formula & symmetry & system & method & result \\
\hline
cubic AlFe2Ta & Fm-3m, #225 & on the lattice of VFe2Al & r2SCAN & mean NN distance 2.450 angstrom; average distance from the Ta site to its 8 nearest neighbors 2.450 angstrom \\
tetragonal AlLiSe2 & I-42d, #122 & on the lattice of LiAlS2 & r2SCAN & mean NN distance 2.337 angstrom; average distance from the Se site to its 4 nearest neighbors 2.347 angstrom \\
trigonal GeRu2O6 & P-31m, #162 & on the lattice of PbRu2O6 & r2SCAN & mean NN distance 2.007 angstrom; average distance from the Ge site to its 6 nearest neighbors 2.456 angstrom \\
hexagonal TiC & P6/mmm, #191 & on the lattice of TiO & r2SCAN & mean NN distance 2.107 angstrom; average distance from the C site to its 5 nearest neighbors 2.122 angstrom \\
cubic MgCsCl3 & Pm-3m, #221 & on the lattice of CsCdCl3 & HSE06 & mean NN distance 2.862 angstrom; average distance from the Mg site to its 6 nearest neighbors 2.643 angstrom \\
WC-type MoN & - & +2.4% shear strain between [11-20] and [0001] & r2SCAN & mean NN distance 2.157 angstrom; min. N–1NN distance 2.157 angstrom; longest N bond length in the first coordination shell 2.202 angstrom \\
monoclinic GeS2 & P2_1/c, #14 & on the lattice of SiS2 & r²SCAN+D3(BJ) & mean NN distance 2.212 angstrom; average distance from the Ge site to its 4 nearest neighbors 2.218 angstrom \\
orthorhombic Al2PAs & Pmc2_1, #26 & +1.5% uniaxial strain along [100], other dimensions held & r2SCAN & mean NN distance 2.403 angstrom; min. P–1NN distance 2.378 angstrom; longest P bond length in the first coordination shell 2.399 angstrom \\
TiIrGeSi & P4mm & on the lattice of RuIrGeSi & r2SCAN & mean NN distance 2.561 angstrom; average distance from the Ti site to its 13 nearest neighbors 2.753 angstrom \\
HfPb2 & P4/nmm & on the lattice of HfSb2 & r2SCAN & mean NN distance 2.975 angstrom; average distance from the Pb site to its first coordination shell 3.025 angstrom \\
monoclinic ZrCaF6 & C2/m, #12 & on the lattice of CaTiF6 & PBEsol & mean NN distance 2.027 angstrom; average distance from the Zr site to its 6 nearest neighbors 2.002 angstrom \\
SbTeS & C2/m & on the lattice of BiTeS & PBEsol & mean NN distance 2.602 angstrom; average distance from the Sb site to its 6 nearest neighbors 2.917 angstrom \\